Simulation summary

When SnSi2O5 [I41/amd] is calculated with r2SCAN+rVV10, the calculated band gap is 2.19 eV.
We ran r2SCAN meta-GGA on K4LiSn2N3 [P41212] and found that its largest atomic moment is 0.29 μB and its magnetisation is 0.04 T.
We ran HSE06 hybrid DFT on Y₂Be₂[B₂O₆(OH)](OH)₃ [P2₁] and found that its calculated least direct gap is 6.72 eV.
We ran r2SCAN meta-GGA on BaZnAl₂S₅ [P2₁] and found that its volume is 24.3 Å³ per atom.